According to r2SCAN, a Ga atom (bonded to 4 O; 3.42 Å from the defect) at an O vacancy holding two H (charge +2; as one H on metal and a hydroxyl; the missing O was bonded to 2 In and 2 Ga; nearest metals Ga at 2.0 Å, In at 2.3 Å, Ga at 2.3 Å, In at 3.0 Å and In at 3.3 Å) in amorphous oxide of In and Ga in the atomic ratio 1:1 (remark: such values missed their lab check; a learned potential made the glass) has a quadrupole coupling C_Q of ⁷¹Ga of -16.1 MHz and a field-gradient asymmetry η of 0.80.

At the r2SCAN with semicore states level, a Ga atom (bonded to 5 O at 1.85 to 2.04 Å) in amorphous In-Ga-Zn oxide (In:Ga:Zn = 1:4:1) (defect-free, quenched sample 5) (remark: such values missed their lab check; a learned potential made the glass) shows a quadrupole coupling C_Q of ⁷¹Ga of -15.1 MHz.

According to LAK on r2SCAN geometries, a Ga atom (bonded to 4 O at 1.79 to 1.87 Å) in amorphous oxide of In and Ga in the atomic ratio 1:2 (no defects, quench #4) (remark: such values missed their lab check; a learned potential made the glass) has a quadrupole coupling C_Q of ⁷¹Ga of -18.9 MHz.

According to LAK on r2SCAN geometries, a Ga atom (bonded to 4 O; 3.86 Å from the defect) at interstitial H (charge -1; as a hydroxyl; nearest metals Zn at 2.3 Å, Ga at 2.4 Å, Ga at 2.5 Å, Zn at 2.6 Å and Ga at 3.3 Å) in amorphous oxide of Ga and Zn in the atomic ratio 2:1 (remark: such values missed their lab check; a learned potential made the glass; it may ionize in a larger cell; metals trap two of the electrons) has a quadrupole coupling C_Q of ⁷¹Ga of 27.1 MHz.

At the r2SCAN level, a Ga atom (bonded to 4 O; 2.84 Å from the defect) at an O vacancy holding one H (charge -1; as H on metal; the missing O was bonded to 1 In and 2 Ga; nearest metals Ga at 1.3 Å, Ga at 1.8 Å, In at 2.4 Å, Ga at 3.1 Å and Ga at 3.6 Å) in amorphous oxide of In and Ga in the atomic ratio 1:5 (remark: such values missed their lab check; a learned potential made the glass; the structure isn't a minimum in HSE06; it may ionize in a larger cell; metals trap two of the electrons, and in HSE06 such forms are almost never as stable as charge +1) shows a quadrupole coupling C_Q of ⁷¹Ga of 18.5 MHz and a field-gradient asymmetry η of 0.89.

At the r2SCAN level, a Ga atom (bonded to 4 O; 2.53 Å from the defect) at interstitial H (charge +1; as a hydroxyl; nearest metals Ga at 2.5 Å, In at 2.6 Å, In at 2.6 Å, In at 2.8 Å and Zn at 3.2 Å) in amorphous 2:3:1 indium-gallium-zinc oxide (remark: such values missed their lab check; a learned potential made the glass; includes a lasting rearrangement of the glass) shows a quadrupole coupling C_Q of ⁷¹Ga of 8.7 MHz and a field-gradient asymmetry η of 0.52.

According to HSE06 on r2SCAN geometries, a Ga atom (bonded to 5 O; 3.74 Å from the defect) at interstitial H (charge -1; as a hydroxyl; nearest metals Ga at 2.4 Å, Ga at 2.6 Å, Ga at 3.0 Å, Ga at 3.4 Å and Ga at 3.4 Å) in amorphous Ga2O3 (remark: such values missed their lab check; a learned potential made the glass; metals trap two of the electrons; includes a lasting rearrangement of the glass) has a quadrupole coupling C_Q of ⁷¹Ga of -23.6 MHz.

At the LAK on r2SCAN geometries level, a Ga atom (bonded to 4 O; 3.68 Å from the defect) at an O vacancy holding two H (charge 0; as two H on metals; the missing O was bonded to 3 Ga; nearest metals Ga at 1.9 Å, Ga at 2.1 Å, Ga at 2.6 Å, Ga at 3.0 Å and Ga at 3.4 Å) in amorphous oxide of Ga and Zn in the atomic ratio 5:1 (remark: such values missed their lab check; a learned potential made the glass) shows a quadrupole coupling C_Q of ⁷¹Ga of -18.1 MHz.

According to LAK on r2SCAN geometries, a Ga atom (bonded to 4 O at 1.84 to 1.87 Å) (the higher in coupling of 2 such) in amorphous oxide of Ga and Zn in the atomic ratio 1:1 (no defects, quench #6) (remark: such values missed their lab check; a learned potential made the glass) has a quadrupole coupling C_Q of ⁷¹Ga of -4.3 MHz.